Computed values

gaseous SnBr2I⁺, singlet, cation of: dibromoiodotin by ωB97X-D3(BJ) → E_ZPE 0.068 eV
the gas-phase ion-pair formation e⁻ + WO2(OiPr)2 → WO(OiPr)2⁺ + O⁻ + e⁻ by ωB97M-V//ωB97X-D3(BJ) (remark: not checked against measurements) → thermochemical threshold Eth(0 K) 12.36 eV
pseudomorphic Zn on 1L-WS2, 2 ML film by r²SCAN+rVV10 → electron work function 4.25 eV, closest film–substrate contact to S, first film layer 2.53 Å, first-layer Bader charge per atom 0.11 e, layer-resolved Hirshfeld spin moment per atom of the top layer, absolute value 0.00 Bohr magnetons
the first transition state in the aqueous cleavage of the Si-C bond of Si(CH2SiH3)2(OH)-CH2SiH3 (a cluster model of SiC or SiCO) by acid hydrolysis with H3O⁺, 3 further explicit waters, etchant at 1 mol/L, dissociative path; at this point: H transfer by ωB97M-V/SMD//B3LYP-D4 → Wiberg index of the scissile Si–C bond to the leaving group 0.56, intrinsic atomic orbital (IAO) charge on the Si center 1.63 e, leaving-carbon IAO charge -1.10 e
an isolated pair of neutral Tc and Tl atoms, lowest electronic state found by scalar-relativistic r²SCAN → excitation energy from the lowest to the next electron configuration found at 1 Å 0.13 eV, excitation energy from the lowest to the next electron configuration found at 1.1 Å 0.04 eV, excitation energy from the lowest to the next electron configuration found at 1.2 Å 0.06 eV, excitation energy from the lowest to the next electron configuration found at 1.3 Å 0.30 eV, excitation energy from the lowest to the next electron configuration found at 1.4 Å 0.45 eV, excitation energy from the lowest to the next electron configuration found at 1.5 Å 0.30 eV
amorphous In-Ga oxide (In:Ga = 1:5), O atom (bonded to 2 In and 2 Ga; 2.84 Å from the defect) at interstitial H (charge +1; as a hydroxyl; nearest metals Ga at 2.3 Å, Ga at 2.4 Å, Ga at 2.5 Å, In at 3.1 Å and In at 3.2 Å) by r2SCAN (remark: such values missed their lab check; a learned potential made the glass) → ¹⁷O NMR quadrupolar coupling parameter C_Q 2.13 MHz, asymmetry ηQ of the quadrupole coupling tensor 0.74
thermal ALD of NiSi2 on Si-terminated NiSi2(111) from NiCp(NO), then SiH3CH3, doses: 10 Pa for 2 s then 100 Pa for 10 s, with 5 s purges by a mean-field microkinetic model on optB88-vdW//rev-vdW-DF2 (worse than guessing on published processes) (remark: this model missed its lab check; growth from the precursor alone may be false; the model has no sink for the precursor's carbon, so any that stays limits growth; saturation is unsure, as dense layers rebuild the surface; no growth of NiSi2, with solid SiO2 favoured; that may be false, as this functional puts deposition too far uphill; not yet steady) → net Ni atom uptake per ALD cycle at 300 °C 0.00 atoms/nm², net Si atom uptake per ALD cycle at 300 °C 0.00 atoms/nm²
AlHCl* → AlH* + Cl* on W(110) by RPBE//rev-vdW-DF2 → forward activation barrier from the adsorbed reactant 0.91 eV
ionizing electron–Mo(PF3)4 collision in the gas phase that yields the Mo(PF3)3 cation, a neutral PF3 fragment and 2 free electrons by PBE0-D3(BJ)//ωB97X-D3(BJ) (remark: not checked against measurements) → thermochemical threshold Eth(0 K) 9.68 eV
wurtzite AlN co-doped with Ca (25% of cation sites) and Ta (12.5% of cation sites), unstressed, one Al30Ca12Ta6N48 SQS, +P to −P along the lowest unconstrained path located, 48 f.u. switched by r²SCAN+rVV10 (remark: not checked against measurements) → energy barrier for polarization reversal 52.3 meV per formula unit
clean NiSi(010) surface (indexed in Pnma with b as the shortest axis), surface Ni atom (bonded to 4 Si, and to S of the adsorbate; 0.1 Å above the adsorbate-free surface's top heavy atom) beside intact adsorbed COS, θ = 0.89 nm⁻² by r²SCAN on r²SCAN+rVV10 geometries (remark: the thin slab distorts; the surface is metastable, as it has a lower form) → Bader effective charge of nickel in the ground state -0.40 e, QTAIM charge of Ni in the presence of the core hole, including the hole's charge -0.02 e
hydroxylated bixbyite In2O3(111), with 3.4 bridging OH per nm², band of the bend of OH bonded to three In (the lower in wavenumber of 2 such; 3 modes per cell) at the reacting site after the step O-H* + HfCl4 → O-HfCl3* + HCl, 1.8 nm² cell by PBEsol (remark: such values missed their lab check in r2SCAN+rVV10; the product may have lower forms) → intensity-weighted harmonic frequency ΣI_iω_i/ΣI_i 772 cm-1